First-principles data

An In atom (with a share of the trapped electrons; neighbours O at 2.08, 2.19 and 2.24 Å; nearest metal Zn at 2.59 Å; 1.79 Å from the defect) at an O vacancy (charge 0; the missing O was bonded to 2 In and 1 Zn; nearest metals In at 1.8 Å, Zn at 2.2 Å, In at 2.5 Å, Ga at 3.3 Å and In at 3.6 Å) in reduced-density amorphous InGaZnO₄ (ρ = 4.75 g cm⁻³) was studied in r2SCAN (remark: not checked against measurements; a learned potential made the glass; includes a lasting rearrangement of the glass; with the core hole its sign may differ), where its initial-state In 1s core-level binding energy shift relative to the In average in the defect-free film equals 0.43 eV and its change in the atom's initial-state In 1s binding energy on introducing the defect equals 0.61 eV.